Computed values

| Crystal | Symmetry | Case | Theory | Remark | Result |
|---|---|---|---|---|---|
| A15 Nb3Al | - | Au_Al, sublattice concentration 1/8 | r2SCAN | - | near-Fermi-level density of states (DOS, window half-width ≈ 0.4 eV) 1.133 states/eV per atom |
| La2Rh4CuSn3 | P-4m2, #115 | Sn_Rh⁰ (site 3 of 3), supercell of 30 atoms | r2SCAN | - | near-Fermi-level density of states (DOS, window half-width ≈ 0.4 eV) 0.518 states/eV per atom |
| PtPd8Zn2 | C2/m, #12 | - | mBEEF | - | near-Fermi-level density of states (DOS, window half-width ≈ 0.4 eV) 0.910 states/eV per atom |
| Ca2La2Ir | P2/m, #10 | - | PBEsol | - | near-Fermi-level density of states (DOS, window half-width ≈ 0.4 eV) 0.940 states/eV per atom |
| Ge3Bi2Te6 | Cm, #8 | Sb_Te (site 4 of 6), sublattice concentration 1/18 | rVV10 | - | near-Fermi-level density of states (DOS, window half-width ≈ 0.4 eV) 0.195 states/eV per atom |
| Mg14NbCu | P-6m2, #187 | H_i⁰, supercell of 48 atoms | HSE06 | - | near-Fermi-level density of states (DOS, window half-width ≈ 0.4 eV) 0.384 states/eV per atom |
| Sc3BC3 | P4/mmm, #123 | V_Sc⁰ (6-fold site), supercell of 28 atoms | HSE06 | - | near-Fermi-level density of states (DOS, window half-width ≈ 0.4 eV) 0.146 states/eV per atom |
| FeMnAl2 | P4/mmm, #123 | Pt_Fe, sublattice concentration 1/8 | r2SCAN | doubtful: the cells may be in different spin or electronic states, so their differences needn't come from the stated change | near-Fermi-level density of states (DOS, window half-width ≈ 0.4 eV) 0.547 states/eV per atom; electron spin polarization in an energy window around E_F -36.25 %; total spin moment m_s of the cell 23.39 μB; max. atomic spin moment m_s 3.329 μB |
| PdP3 | Im-3, #204 | Se_P, sublattice concentration 1/24 | PBEsol | - | near-Fermi-level density of states (DOS, window half-width ≈ 0.4 eV) 0.381 states/eV per atom |
| hexagonal MnFeP | - | P_Fe⁰, supercell of 27 atoms | rMS-RPBEl | - | near-Fermi-level density of states (DOS, window half-width ≈ 0.4 eV) 0.528 states/eV per atom; electron spin polarization in an energy window around E_F -33.55 %; total spin moment m_s of the cell 35.44 μB; max. atomic spin moment m_s 3.138 μB |
| Ta2WMoP4 | P-6m2, #187 | H_i⁰, supercell of 32 atoms | r2SCAN+D3(BJ) | - | near-Fermi-level density of states (DOS, window half-width ≈ 0.4 eV) 0.405 states/eV per atom |
| VPtAl2 | P4/mmm | - | r2SCAN | doubtful: the average over energy may be far from the value at the Fermi level itself, and can even change the other way | near-Fermi-level density of states (DOS, window half-width ≈ 0.4 eV) 0.583 states/eV per atom |
| Y3RhAl3Sn2 | P31m, #157 | Y_i⁰, supercell of 27 atoms | MN15-L | doubtful: a label or description may not fit the structure that was computed | near-Fermi-level density of states (DOS, window half-width ≈ 0.4 eV) 0.475 states/eV per atom |
| Y3Fe2Co6Ni | C2/m | - | PBEsol | doubtful: it relaxed to a cell whose proportions differ from the given one's by over 8% | near-Fermi-level density of states (DOS, window half-width ≈ 0.4 eV) 1.270 states/eV per atom; electron spin polarization in an energy window around E_F -44.15 %; max. atomic spin moment m_s 2.362 μB |
| Fe3O4 | I41/amd, #141 | Re_Fe (6-fold site), sublattice concentration 1/12 | r2SCAN+rVV10 | doubtful | near-Fermi-level density of states (DOS, window half-width ≈ 0.4 eV) 0.476 states/eV per atom; electron spin polarization in an energy window around E_F -99.98 %; total spin moment m_s of the cell 47 μB; max. atomic spin moment m_s 3.903 μB |
| Mg6ZnGa | C2/m, #12 | V_Mg⁰ (next to 1 Ga, 10 Mg and 1 Zn), supercell of 32 atoms | r2SCAN | - | near-Fermi-level density of states (DOS, window half-width ≈ 0.4 eV) 0.376 states/eV per atom |